Calculated properties

According to r2SCAN, hexagonal Sm3NiAlS7 (P63) has a shear elastic modulus of 35.3 GPa, a Young's modulus of 90.0 GPa, a Poisson's coefficient ν of 0.27, a crystal density of 4.98 g/cm^3, an incompressibility K of 66.5 GPa and a universal anisotropy index A^U of 0.19. Measurements on LiZnSb (GaGeLi type, P63mc) find a density of 5.222 g/cm³. At the r2SCAN level, half-Heusler lithium zinc antimonide shows a shear elastic modulus of 31.7 GPa, a Young's modulus of 77.7 GPa, a Poisson's coefficient ν of 0.23, a crystal density of 5.05 g/cm^3, an incompressibility K of 47.4 GPa and a universal anisotropy index A^U of 0.22. At the r2SCAN level, tetragonal ScZr2AlN (P4/mmm) shows a shear elastic modulus of 53.6 GPa, a Young's modulus of 142 GPa, a Poisson's coefficient ν of 0.33, a crystal density of 5.13 g/cm^3, an incompressibility K of 140 GPa and a universal anisotropy index A^U of 1.3. According to r2SCAN, orthorhombic CaAuIn (Pnma) has a shear elastic modulus of 23.9 GPa, a Young's modulus of 63.9 GPa, a Poisson's coefficient ν of 0.34, a crystal density of 8.15 g/cm^3, an incompressibility K of 63.9 GPa and a universal anisotropy index A^U of 0.73. At the r2SCAN level, orthorhombic KCuPO4 (potassium copper phosphate) (Cmce) shows a shear elastic modulus of 21.5 GPa, a Young's modulus of 55.8 GPa, a Poisson's coefficient ν of 0.30, a crystal density of 3.22 g/cm^3, an incompressibility K of 41.8 GPa and a universal anisotropy index A^U of 0.94. At the r²SCAN+U level, monoclinic Cr(SeO3)2 (P21/c) shows a shear elastic modulus of 25.2 GPa, a Young's modulus of 61.4 GPa, a Poisson's coefficient ν of 0.22, a crystal density of 3.92 g/cm^3, an incompressibility K of 31.4 GPa and a universal anisotropy index A^U of 4.2. At the r2SCAN level, tetragonal HfRhPdGa (I-4m2) shows a shear elastic modulus of 53.1 GPa, a Young's modulus of 146 GPa, a Poisson's coefficient ν of 0.37, a crystal density of 12.2 g/cm^3, an incompressibility K of 188 GPa and a universal anisotropy index A^U of 5.1. According to r2SCAN, Sc3Ag2In (P4/mmm) has a shear elastic modulus of 36.6 GPa, a Young's modulus of 95.9 GPa, a Poisson's coefficient ν of 0.31, a crystal density of 6.20 g/cm^3, an incompressibility K of 83.5 GPa and a universal anisotropy index A^U of 1.4. At the r2SCAN level, monoclinic Sc2ZrSe4 (C2/m) shows a shear elastic modulus of 38.0 GPa, a Young's modulus of 96.0 GPa, a Poisson's coefficient ν of 0.26, a crystal density of 5.05 g/cm^3, an incompressibility K of 66.3 GPa and a universal anisotropy index A^U of 0.54. At the r2SCAN level, monoclinic Y4ZnSe2S (P2/m) shows a shear elastic modulus of 44.3 GPa, a Young's modulus of 111 GPa, a Poisson's coefficient ν of 0.25, a crystal density of 5.37 g/cm^3, an incompressibility K of 74.5 GPa and a universal anisotropy index A^U of 1.0. Experimentally, Mg0.5Fe0.5Ti2O5 (alloy, pseudobrookite, Cmcm) has a density of 3.904 g/cm³ (X-ray). At the r²SCAN+U level, orthorhombic MgFeTi4O10 (Amm2) shows a shear elastic modulus of 72.2 GPa, a Young's modulus of 191 GPa, a Poisson's coefficient ν of 0.32, a crystal density of 3.89 g/cm^3, an incompressibility K of 179 GPa and a universal anisotropy index A^U of 0.22. At the r²SCAN+U level, monoclinic NbVO4 (P21/c) shows a shear elastic modulus of 102 GPa, a Young's modulus of 264 GPa, a Poisson's coefficient ν of 0.30, a crystal density of 5.31 g/cm^3, an incompressibility K of 219 GPa and a universal anisotropy index A^U of 0.23.